First-principles data

1. a-Si$_{3}$N$_{4}$ with 4.3 NH$_{2}$/nm² and 4.3 NH/nm², reaction Mo(CO)6 → Mo(CO)5* + CO at a full inhibitor layer of hexafluoroacetylacetone (enol) (bound by Hhfac + NH2* → C5HO2F6* + NH3; 1.7 per nm²), 1.16 nm² of surface per supercell: r2SCAN+rVV10 (remark: one patch of a glass that a learned potential made; the slab has a lower form) transition-state Mo–N distance (reacting atoms) 2.85 Å, transition-state Mo–C distance (reacting atoms) 2.94 Å